zinc silicon nitride (R3m, no. 160) / mBJ / m$_{e}$* 0.28 m_e